Simulation summary

[ωB97X-D3(BJ)] pre-reactive complex of the abstraction GeH4 + O → GeH3 + OH in the gas phase, triplet: Ge-H distance (bond that the reaction breaks) = 1.54 Å, Ge-H Mayer bond order (bond that the reaction breaks) = 0.96, O-H distance (bond that the reaction forms) = 2.82 Å, O-H Mayer bond order (bond that the reaction forms) = 0.00
[harmonic transition-state theory on r²SCAN+rVV10//rev-vdW-DF2] elementary step Al(CH2CHCH2)(CH3)* + * → Al(CH3)* + CH2CHCH2* on Al-terminated Ni2Al3(10-11) (remark: the same calculation in rev-vdW-DF2 missed its lab check on barriers): log10 of the forward rate constant in s⁻¹ (200 °C) = 7.1, log10 of the forward rate constant in s⁻¹ (300 °C) = 8.1, log10 of the forward rate constant in s⁻¹ (400 °C) = 8.8, log10 of the backward rate constant in s⁻¹ (300 °C, per site at unit coverages) = 2.6
[LAK on r²SCAN geometries] amorphous In-Ga-Zn oxide (In:Ga:Zn = 5:1:6), O atom (bonded to 3 In and 1 Zn at 1.96 to 2.25 Å), defect-free, quenched sample 6 (remark: such values missed their lab check; a learned potential made the glass): quadrupole coupling C_Q of ¹⁷O = -1.86 MHz
[ωB97M-V/SMD//B3LYP-D4] aqueous-phase reaction of HF with SiH2(SiH3)-SiH3 (Si cluster model) that breaks the Si-Si bond, 4 further explicit waters, etchant at 1 mol/L, an alternative to the lowest path found, associative path (remark: this method missed its lab check): Gibbs energy barrier at 25 °C (largest rise from the reactants or any minimum reached first) = 108.6 kJ/mol
[HSE06 on r²SCAN+rVV10 geometries] HfO2 in the antipolar Pbca structure, dual-substituted on the cation sublattice with 6.25% Al and 6.25% Ta, clamped to the polar phase's (001) plane at +2% biaxial strain, in its own lowest orientation, one quasi-random Hf28Al2Ta2O64 cell (remark: not checked against measurements): energy relative to the monoclinic film = 110.8 meV per formula unit
[DFT-r2SCAN] polar orthorhombic Hf0.5Zr0.5O2 (space group 29) with a cation-site Ce fraction of 12.5%, (111) film at -2% biaxial strain, one quasi-random Hf14Zr14Ce4O64 cell, uniform polarization reversal with the polar and spacer layers swapping roles (remark: not checked against measurements): switching barrier = 22.7 meV per formula unit, energy of the reversed state relative to the start, with the dopants left in place = 5.0 meV per formula unit, spontaneous polarization (half the charge switched along c) = 47.2 μC/cm²
[ωB97X-D3(BJ)] gas-phase insertion Ni(tmeda)Cl2 + SiCl2 → Ni(SiCl3)(tmeda)Cl, tmeda: tetramethylethylenediamine (remark: a ground state's spin is unsure): Hirshfeld charge on the Ni in the product = 0.18 e, Hirshfeld charge on the Si in the product = 0.17 e
[DFT-PBEsol] polar orthorhombic Hf0.5Zr0.5O2 (space group 29) with a cation-site Sn fraction of 6.25%, (001) film at 0% biaxial strain, one quasi-random Hf15Zr15Sn2O64 cell, uniform polarization reversal with the polar and spacer layers swapping roles (remark: not checked against measurements): switching barrier = 57.0 meV per formula unit, energy of the reversed state relative to the start, with the dopants left in place = 0.1 meV per formula unit, spontaneous polarization (half the charge switched along c) = 52.6 μC/cm²